Simulation summary

formula; space group; method; remark; highest phonon wavenumber at q = 0 (without LO–TO splitting) [cm⁻¹]
MnCo4Ni8; C2/m; PET-OMat-S (machine-learned potential); without LO-TO splitting; 281
Hf2NiZnN; P4/nmm; DFT-PBEsol; without LO-TO splitting; 571
NbRuNiAl; F-43m; SG4; without LO-TO splitting; 303
CuHfP2; P4/nmm; DFT-PBEsol; without LO-TO splitting; 373
AuGaSe2; I-42m; PET-OMAD-S (machine-learned potential); without LO-TO splitting; 250
VWGe4; P4/mmm; DFT-PBEsol; without LO-TO splitting; 261
SrZn2Al2; I4/mmm; DFT-PBEsol; without LO-TO splitting; 255
CoPt2Cu; R3m; PET-OMat-S (machine-learned potential); without LO-TO splitting; 262
W7Ni6; R-3m; DFT-PBEsol; without LO-TO splitting; 391
ordered Hg0.4Zn0.6Te; I-4m2; Stillinger-Weber (force field); without LO-TO splitting; 273
V3Ru3Ga2; R3m; PET-OMAD-S (machine-learned potential); without LO-TO splitting; 277
Pt3Cu7; C2/m; PET-OMat-S (machine-learned potential); without LO-TO splitting; 227
ordered CoIn0.2Al0.8; P4/mmm; PET-OMat-S (machine-learned potential); without LO-TO splitting; 393
Pb4SnS5; C2/m; DFT-PBEsol; without LO-TO splitting; 220
Ta2Mo; P-3m1; EAM (force field); without LO-TO splitting; 213
VPd6Cu5; Cmmm; PET-OMat-S (machine-learned potential); without LO-TO splitting; 227
ordered Cd0.2Hg0.6Zn0.2Te; Imm2; Stillinger-Weber (force field); without LO-TO splitting; 257
Mn4AlC2As; P-6m2; DFT-r2SCAN; "doubtful; without LO-TO splitting"; 580
W4SnS10; Cm; PET-OMat-S+D3(BJ) (machine-learned potential); without LO-TO splitting; 417
Co3Pt4Cu; P4/mmm; MACE-MPA-0 (machine-learned potential); without LO-TO splitting; 224
CuInGa3; P21/m; DFT-PBEsol; without LO-TO splitting; 211
CaLa2ThN4; I4/mmm; DFT-PBEsol; without LO-TO splitting; 428
Y2NiZn; P4/mmm; DFT-PBEsol; without LO-TO splitting; 178
Ti3AgTe6; R-3; DFT-PBEsol; without LO-TO splitting; 259
Pd4Cu5; I4/mmm; DFT-PBEsol; without LO-TO splitting; 243
HfTi2C2; R-3m; SevenNet-l3i5 (machine-learned potential); without LO-TO splitting; 622
CoCuO3; R-3; CHGNet 0.3.0 (machine-learned potential); without LO-TO splitting; 451
Zr2TiN; P63/mmc; PET-OMat-S (machine-learned potential); without LO-TO splitting; 461
Fr2Te3; Cmc21; DFT-PBEsol; without LO-TO splitting; 151
ScMnRh2; Fm-3m; DFT-r2SCAN; without LO-TO splitting; 243
Zr4CoAg; P4/mcc; EAM (force field); without LO-TO splitting; 255
Ti2CoCu; Fm-3m; PET-OMat-S (machine-learned potential); without LO-TO splitting; 253